Calculated properties

Ni_Al at the CSL interface between Al$_{3}$Sc(111) and bilayer graphene, one solute atom per 0.87 nm², matched at 3:16 surface cells, rotated by 30°, graphene strained by 1.8% and 1.8% / r2SCAN+rVV10 (remark: not checked against measurements; an idealized interface, with no sites tried inside the graphene) / free surface segregation energy, bulk Al$_{3}$Sc substitutional site → Al$_{3}$Sc fracture surface (negative when surface-bound) 0.57 eV
P on Sc sites at the coincidence-matched interface of Si-terminated 3C-SiC(111) with Al$_{3}$Sc(111), one solute atom per 1.16 nm², matched at 4:13 surface cells, rotated by 13.9°, SiC strained by 4.1% and 4.1% / r²SCAN (remark: not checked against measurements; an idealized interface, with no sites tried inside the SiC; the conductor would break within itself first; includes a transfer of charge that parted faces wouldn't have) / FS segregation energy on the SiC side of the fracture with respect to substitutional solute in bulk Al$_{3}$Sc (negative favors segregation) -2.12 eV